DFT results

r2SCAN predicts that AgZnPS₄ (space group No. 33) has a stiffness coefficient c11 of 65.1 GPa, a stiffness coefficient c12 of 30.9 GPa, a stiffness coefficient c13 of 20.0 GPa, a stiffness coefficient c22 of 69.6 GPa, a stiffness coefficient c23 of 25.5 GPa and a stiffness coefficient c33 of 85.3 GPa.
r2SCAN+rVV10 and r2SCAN predicts that NbIrSe₄ (space group No. 8) has a stiffness coefficient c11 of 40.1 GPa, a stiffness coefficient c12 of 22.7 GPa, a stiffness coefficient c13 of 28.5 GPa, a stiffness coefficient c22 of 158 GPa, a stiffness coefficient c23 of 38.9 GPa and a stiffness coefficient c33 of 136 GPa.
r2SCAN+rVV10 and r2SCAN predicts that ordered Mg₀.₂Cd₀.₈Se (space group No. 160) has a stiffness coefficient c11 of 78.2 GPa, a stiffness coefficient c12 of 43.2 GPa, a stiffness coefficient c13 of 38.5 GPa, a stiffness coefficient c33 of 82.9 GPa, a stiffness coefficient c44 of 12.8 GPa and a stiffness coefficient c14 of -6.6 GPa.
r2SCAN gives Li3NbO4 (space group Pmn21) a stiffness coefficient c44 of 38.4 GPa, a stiffness coefficient c55 of 44.4 GPa and a stiffness coefficient c66 of 32.7 GPa.
r2SCAN gives BaMg₃TiN₄ (space group No. 8) a stiffness coefficient c44 of 73.1 GPa, a stiffness coefficient c55 of 75.8 GPa, a stiffness coefficient c66 of 84.9 GPa, a stiffness coefficient c15 of 0.6 GPa, a stiffness coefficient c25 of -2.5 GPa and a stiffness coefficient c35 of -11.7 GPa.
r2SCAN predicts that AgCuSc₂O₄ (space group No. 187) has a stiffness coefficient c11 of 221 GPa, a stiffness coefficient c12 of 70.6 GPa, a stiffness coefficient c13 of 94.3 GPa, a stiffness coefficient c33 of 373 GPa and a stiffness coefficient c44 of 14.1 GPa.
r2SCAN gives ZnSe (zinc selenide) a stiffness coefficient c11 of 90.2 GPa, a stiffness coefficient c12 of 53.0 GPa and a stiffness coefficient c44 of 41.4 GPa. Experimentally, it has a C11 of 87.2 GPa (zinc blende), a C12 of 48.81 GPa (single crystal) and a C44 of 40.6 GPa (zinc blende).
r2SCAN+rVV10 and r2SCAN predicts that WMoSeS₃ (space group No. 156) has a stiffness coefficient c11 of 232 GPa, a stiffness coefficient c12 of 55.8 GPa, a stiffness coefficient c13 of 10.6 GPa, a stiffness coefficient c33 of 48.5 GPa, a stiffness coefficient c44 of 15.6 GPa and a stiffness coefficient c14 of 0.0 GPa.
r2SCAN gives ZnBeSe₂ (space group No. 33) a stiffness coefficient c44 of 34.7 GPa, a stiffness coefficient c55 of 33.8 GPa and a stiffness coefficient c66 of 40.9 GPa.
r2SCAN gives Mg₂ZnSeS₂ (space group No. 36) a stiffness coefficient c44 of 21.2 GPa, a stiffness coefficient c55 of 19.6 GPa and a stiffness coefficient c66 of 21.8 GPa.
r2SCAN gives LiIO₃ (lithium iodate) (space group No. 173) a stiffness coefficient c11 of 89.7 GPa, a stiffness coefficient c12 of 34.2 GPa, a stiffness coefficient c13 of 8.7 GPa, a stiffness coefficient c33 of 56.4 GPa and a stiffness coefficient c44 of 17.7 GPa. In experiments on it, the C11 is 82.5 GPa (α, single crystal, constant electric field), the C12 is 31.9 GPa (α, single crystal, constant electric field), the C13 is 20.8 GPa (α, single crystal), the C33 is 55.9 GPa (α, single crystal) and the C44 is 18 GPa (α, hexagonal, single crystal, 293 K, ultrasonic).
r2SCAN+U and HSE06 predicts that SnNbMoO₆ (space group No. 102) has a stiffness coefficient c11 of 260 GPa, a stiffness coefficient c12 of 195 GPa, a stiffness coefficient c13 of 155 GPa, a stiffness coefficient c33 of 428 GPa, a stiffness coefficient c44 of 82.7 GPa and a stiffness coefficient c66 of 207 GPa.